Calculated properties

Al2 O9 Y4 (space group P2₁/c, monoclinic) by r2SCAN, of the electrons alone, at long wavelengths -> birefringence Δn 0.031, index of refraction (n) 1.852 [experiment: Al2 O9 Y4 (phase not stated): refractive index = 1.76 (sputtered film, middle of transparent range)]
Cu1 Mn1 S2 Tl1 (space group I-4m2, tetragonal) by r2SCAN -> mass per unit volume 6.24 g/cc, energy above the lowest-energy combination of other phases -13 meV atom⁻¹, E_coh per atom 3.70 eV atom⁻¹
AlSb2Te2BrCl4 (space group C2/c) by DD-RSH-CAM with spin-orbit coupling -> computed Eg 1.30 eV
ZrTi4C5 (space group R-3m), no spin by r2SCAN -> cell volume per atom 10.7 Å³ per atom
Co3 Ga1 Nb2 (space group P6₃/mmc, hexagonal), (11-23) surface by r2SCAN -> surface formation energy 2.58 J/m²
Ga2 O2 Sc5 (space group Imma, orthorhombic) by r2SCAN -> shear modulus of elasticity 47 GPa, modulus of elasticity in tension 121 GPa
ScTi2N (space group R-3m) by r2SCAN, with independent particles -> extinction coefficient k of the film at 365 nm 2.49, refractive index n of the film at 365 nm 2.37
Ce1 Mo2 Na1 O8 (space group I-4, tetragonal) by r2SCAN+U -> frequency of the highest optical mode at q = 0 neglecting LO–TO splitting 899 cm⁻¹, fraction of the total IR intensity in the strongest line 31 %, maximum IR mode intensity 3195 km/mol per formula unit, total integrated infrared absorption intensity per unit volume 62.19 km/mol per Å³, frequency of the most intense IR-active mode 789 cm⁻¹
Cu1 La1 S1 Te1 (space group P2₁/c, monoclinic) by r2SCAN -> LTC in the direction of easiest heat flow at 300 K from the phonon Boltzmann equation at the r2SCAN level 2.23 W/m-K
B2 Co2 Ta1 (space group I4/mmm, tetragonal), (110) surface, non-spin-polarized by r2SCAN -> electron work function 4.33 eV
Mg1 Mo2 O7 (space group Pa-3, cubic) by r2SCAN+U -> shear modulus of elasticity 22 GPa, modulus of elasticity in tension 53 GPa
Ba1 Hg1 S2 (space group Pmc2₁, orthorhombic) by Boltzmann equation in r2SCAN -> proportion of κL due to wave-like phonon tunnelling at 300 K (Boltzmann equation, r2SCAN) 13.00 %, lattice thermal conductivity anisotropy ratio κ_max/κ_min at 300 K (BTE, r2SCAN) 1.76, minimum principal component of κph(300 K) from the BTE at the r²SCAN level 0.72 W/m-K, average relative linewidth ⟨Γ/ω⟩ at 300 K from the r2SCAN phonon Boltzmann equation 4.00 %, r2SCAN direction-averaged lattice thermal conductivity κL at 300 K 1 W/m-K
Y11Ag4In9 (space group Cmmm) by r2SCAN -> net magnetization 0.00 μ_B/atom
Sc5 Se4 (space group I4/m, tetragonal) by r2SCAN (remark: the magnetic order is undecided) -> largest site-resolved magnetic moment 0.25 μB, Js 0.00 T, magnitude of the spin polarization at the Fermi level 0.00 %, energy change from FM to the most stable non-FM ordering -2 meV per magnetic atom
Nb1 Se5 (space group Cmcm, orthorhombic) by rev-vdW-DF2 -> mass per unit volume 5.44 g/cc, energy above the lowest-energy combination of other phases 48 meV atom⁻¹, density of states at the Fermi energy 0.28 per eV per atom
As1 P1 Sn1 Zn1 (space group I2₁2₁2₁, orthorhombic), (101) surface by r2SCAN -> surface formation energy 0.79 J/m²